Calculated properties

Crystal & Symmetry & Theory & Width of the energy range where the principal components of Re ε differ in sign [eV] & Absorptive part ε$_{2}$ of the interband dielectric function averaged from 800 to 2500 nm \\
\hline
CaMg3In4 & P4/mmm & DFT (r2SCAN) & 0.00 & 56 \\
In$_{3}$RuNb$_{12}$ & Pmmm & DFT (r2SCAN) & 0.00 & 64 \\
Hf2ZrAuN & P4/mmm & DFT (r2SCAN) & 0.00 & 17 \\
Pt$_{2}$Pd$_{7}$Sr$_{3}$ & R$\bar{3}$m & DFT (r2SCAN) & 0.00 & 38 \\